Crystal  Space group  Case  Theory  Median mean free path (MFP) of heat-conducting phonons [nm]  Median vg (heat carriers) [km/s]  Median τ of heat-carrying phonons [ps]
Ho1 K3 O8 P2  P2_1/m, monoclinic  evaluated at temperature T = 600 K  r²SCAN  5.0  2.6  1.8
Mg2ZnO3 (magnesium zinc oxide)  Cmc2_1, orthorhombic  evaluated at temperature T = 300 K  r²SCAN  110  3.5  29